Computed values

According to PBE0-D3(BJ)//ωB97X-D3(BJ), the homogeneous gas-phase protolytic reaction between GeCl4 and HI producing GeCl3I and HCl (remark: the same calculation in ωB97M-V missed its lab check on activation energies) has an enthalpy barrier at 298 K with respect to the free reactants on the singlet potential energy surface of 117.4 kJ/mol. At the B3LYP-D4/C-PCM level, the third intermediate in the aqueous cleavage of the Si-N bond of Si(OH)3-NH2 (a cluster model of silicon nitride) by OH⁻ (3 further explicit waters, etchant at 1 mol/L, associative path; at this point: adduct) shows an interatomic distance r(Si-N) for the bond to the departing group of 2.069 Å. According to DLPNO-CCSD(T)/CBS//B3LYP-D4 plus ωB97M-V/SMD solvation, CH3C(O)OOH + GeHF(SiH3)2 → CH3COOH + GeF(OH)(SiH3)2 (in water) (1 M undissociated species in pure water, implicit solvent only) (remark: checked against only a few measurements) has a ΔG_rxn at 25 °C of -382.8 kJ/mol. At the r2SCAN+rVV10 level, WCl6 adsorbed on the α-cristobalite SiO2 (101) surface (4.9 single silanols nm⁻²) (0.61 intact molecules per nm²) shows a total Bader charge summed over the adsorbate atoms, net of nuclear charge of 0.01 e and a ΔE_vac on adsorption of -0.14 eV. At the r2SCAN+rVV10//rev-vdW-DF2 level, Si2H6(ads) on Mo(321) (remark: the same calculation in rev-vdW-DF2 missed its lab check; some starts fell apart, so it may be short-lived) shows a binding energy to the surface (negative if bound) of -3.17 eV and a formation energy w.r.t. SiH4(g) + H2(g) of -3.05 eV. At the PBEsol ΔSCF on r2SCAN+rVV10 geometries level, a C atom (in C2H3O2; bonded to 2 O and C) of reacted acetic acid (split into C2H3O2 (on Ga) and H (on N)) on clean (10-10) surface of GaN (adsorbate coverage of 1.01 per nm²) (remark: not checked against measurements; other products may be lower; less sure, as electrons probably drifted into a level that the hole pulls down) shows a C 1s binding energy minus that of C bonded to 2 O and C in gaseous AcOH of -1.56 eV. According to PBE0-D3(BJ)//ωB97X-D3(BJ), gaseous BCl(PH3) (name: chloro(phosphine)boron) (remark: a ground state's spin is unsure; the neutral has a lower form) has a relative electronic energy of the triplet (singlet = 0) of -0.09 eV. At the optB88-vdW//rev-vdW-DF2 level, the reaction iPr-amd* → CH3CH(CH3)NC(CH3)NC(CH3)CH3* + H* on Al/Ni-terminated NiAl(110) (iPr-amd: N,N'-diisopropylacetamidinate) (remark: the same calculation in rev-vdW-DF2 missed its lab check) shows a barrier height from the adsorbed reactant to the transition state of 1.33 eV.